Simulation summary

Formula, Symmetry, Case, Functional, Net spin on the atom (in its Voronoi cell) [electrons]
monoclinic HfO2, P21/c, "Os on Hf's site, charge -1, spin 1/2, about C1 symmetry, nucleus: Os with 6 O at 2.01 to 2.21 Å, part of the defect and with the most spin", r2SCAN on HSE06 geometries, 0.802
4H-SiC, -, "pair made of a carbon-on-silicon antisite and scandium incorporated on the silicon sublattice, 4H polytype, charge 0, spin 1/2, on the hexagonal site of Si and the quasi-cubic site of Si, about Cs symmetry, nucleus: Si with 4 C at 1.87 to 1.89 Å, 1.87 Å from the atom with the most spin", PBEsol on HSE06 geometries, 0.010